With PBE+D3(BJ), we obtain for HfSTe [P3m1] an enthalpy of formation of -1.24 eV atom⁻¹.

Calculations on the (010) IrCS4 surface [P21/c] (film thickness 5.7 Å) with PBEsol yield a WF of 4.71 eV.

Calculations on the (010) SnSi2Ge3 surface [Imm2] (hydrogen-terminated film, 12.1 Å thick) with PBEsol yield a film thickness t between the outermost non-hydrogen atom centers of 10.29 Å and a smallest separation between two non-hydrogen atoms of 2.391 Å.

Calculations on neutral V_Zn (site 5 of 5) in ordered Cd0.5Zn0.5S0.2Te0.8 [P1] (40-atom supercell, referenced to the pure elements) with PBE+D3 (remark: doubtful: it includes the strain energy of another functional's geometry) yield an E_f of 1.81 eV.

With HSEsol, we obtain for neutral V_Ge (site 2 of 3) in ordered Sn0.5Ge1.5SiN4 [Pm] (periodic cell with 28 atoms) a calculated width of the largest electronic gap close to EF of 1.046 eV, a calculated energy of the lowest unoccupied state relative to the highest occupied state of 0.000 eV, a net spin magnetization integrated over the cell of 4 μ_B and a maximum local spin moment of 0.665 μ_B.

Calculations on Sn2Si [Imma] with PBE (remark: doubtful: it relaxed to a cell whose proportions differ from the given one's by over 8%) yield a D(E) averaged from about 0.4 eV below to about 0.4 eV above EF of 0.156 states/eV per atom.

With PBE, we obtain for rocksalt MgS a CBM effective mass of 0.34 m_e.

With PET-OMat-S (machine-learned potential), we obtain for the (100) VMoCo2Si2 surface [Pmn21] (film thickness 3.5 Å) a surface energy σ of 2.60 J m⁻².

With PET-OMat-S (machine-learned potential), we obtain for ordered Mg0.2Zn0.8S [R3m] a GH of 29.59 GPa, an aggregate Young's modulus Y (VRH) of 77.20 GPa, an elastic stiffness constant C11 of 113.9 GPa, an elastic stiffness constant C12 of 45.05 GPa, an elastic stiffness constant C13 of 37.73 GPa and an elastic stiffness constant C33 of 123.3 GPa.

Calculations on neutral Mn_Ni in Mn2NiO3 [P-3m1] (periodic cell with 48 atoms) with r2SCAN+rVV10 yield a net spin magnetization integrated over the cell of 3 μ_B and a maximum local spin moment of 4.144 μ_B.

Calculations on the (110) Ti2PdZn surface [P4/mmm] (film thickness 9.0 Å) with PET-OMAD-S (machine-learned potential) yield a surface energy σ of 1.59 J m⁻².

With r²SCAN, we obtain for Sb_Sn (site 2 of 6) in Sn6Ge3Si5 [Cm] (x_Sb = 8.33%) an a-axis lattice constant of 18.40 Å, a unit cell dimension b of 4.256 Å, a cell parameter along the c axis of 10.21 Å, a doped-site bond distance d_avg, averaged over the 4 nearest neighbours of 2.776 Å and a relative variation of the volume per atom of 0.405 %.

With PBE, we obtain for neutral V_Si in TiSiO4 [P-6m2] (periodic cell with 36 atoms) a net spin magnetization integrated over the cell of 4 μ_B and a maximum local spin moment of 0.782 μ_B.

Calculations on the (001) Ta2HfSi6 surface [C222] (film thickness 6.6 Å) with PBE yield a WF of 4.22 eV.

Calculations on the (11-20) YScO3 surface [P3m1] (film thickness 7.1 Å) with MS2 (remark: doubtful: it includes the strain energy of another functional's geometry) yield a surface energy σ of 1.41 J m⁻².

With MACE-MPA-0 (machine-learned potential), we obtain for Te_Sb (site 1 of 7) in Ga4Al3Sb7 [Cm] (1/21 substitution) an energy of substitution of -0.19 eV.

With PET-OMAD-S (machine-learned potential), we obtain for Mg2GeSnN4 [Pc] an enthalpy of formation of -0.57 eV atom⁻¹.

Calculations on In4AsN3 [P-43m] with PBE yield an enthalpy of formation of 0.19 eV atom⁻¹.

Calculations on S substituting for N in WC-type NbN [P-6m2] (12.5% S) with PBEsol yield an a-axis lattice constant of 2.986 Å, a cell parameter along the c axis of 2.905 Å, a doped-site bond distance d_avg, averaged over the 6 nearest neighbours of 2.331 Å and a relative variation of the volume per atom of 5.381 %.

With r2SCAN+D3(BJ), we obtain for Y_La (site 2 of 2) in cubic La2O3 [Ia-3] (1/16 substitution) an energy of substitution of -0.34 eV.

With LDA, we obtain for neutral V_Ta in HfTaC2 [R-3m] (periodic cell with 28 atoms) a D(E) averaged from about 0.4 eV below to about 0.4 eV above EF of 0.241 states/eV per atom.

Calculations on neutral V_Ga in InGa2Sb3 [Cm] (periodic cell with 30 atoms) with PBE yield an avg. 1NN radial relaxation around the defect (+ outward, − inward) of -0.319 Å and a max. displacement of host atoms of 0.346 Å.

Calculations on MnRuAs [P-62m] with LDA yield a calculated band-gap energy of 0.00 eV.

Calculations on Ni_Co in A15 V3Co (1/8 substitution) with PBE yield an energy of substitution of 0.17 eV.